Task: estimate the r2SCAN with half a core hole result for an O atom (neighbours Zn at 2.01 Å (which has 4 O), Ga at 2.02 Å (3 O), In at 2.21 Å (5 O), In at 2.21 Å (4 O); 2.51 Å from the defect) at an O vacancy (charge 0; the missing O was bonded to 2 In and 1 Ga; nearest metals Ga at 1.4 Å, In at 1.7 Å, In at 2.3 Å, Ga at 3.3 Å and Zn at 3.8 Å) in InGaZnO4 (amorphous, low density, 4.75 g/cm³) (broadening = 1 eV, energy calibrated to expt. ZnO peak) (remark: not checked against measurements; a learned potential made the glass).
Answer: cross section at the 1st of 2 maxima in the O K-edge NEXAFS spectrum 1.06 Mb and σ_peak (O K-edge, 2nd of 2 peaks) 0.51 Mb

Task: estimate the r2SCAN with a full core hole result for an O atom (neighbours Ga at 1.83 Å (which has 4 O), Ga at 1.89 Å (5 O), Ga at 2.14 Å (5 O); 1.59 Å from the defect) at an O vacancy (charge +2; the missing O was bonded to 3 Ga; nearest metals Ga at 1.4 Å, Ga at 2.0 Å, Ga at 2.3 Å, Ga at 2.7 Å and Ga at 3.3 Å) in Ga2O3 in the amorphous phase (broadening = 1 eV, energy calibrated to expt. ZnO peak) (remark: not checked against measurements; a learned potential made the glass).
Answer: cross section at the 1st of 4 maxima in the O K-edge NEXAFS spectrum 0.92 Mb, σ_peak (O K-edge, 2nd of 4 peaks) 0.98 Mb, O K-edge XAS peak height (absolute cross section, 3rd of 4 peaks) 0.60 Mb and maximum cross-section of the 4th of 4 peaks in the O K-edge absorption spectrum 0.45 Mb

Task: estimate the r2SCAN with a full core hole result for an O atom (neighbours Ga at 1.84 Å (which has 4 O), Ga at 1.86 Å (4 O), In at 2.15 Å (5 O)) in amorphous indium gallium oxide with an atomic In:Ga ratio of 1:5 (non-defective cell, melt-quench realization 6, spectrum broadened by 1 eV, photon energies calibrated using the experimental ZnO peak) (remark: not checked against measurements; a learned potential made the glass).
Answer: cross section at the 1st of 3 maxima in the O K-edge NEXAFS spectrum 1.14 Mb, σ_peak (O K-edge, 2nd of 3 peaks) 1.05 Mb and O K-edge XAS peak height (absolute cross section, 3rd of 3 peaks) 0.66 Mb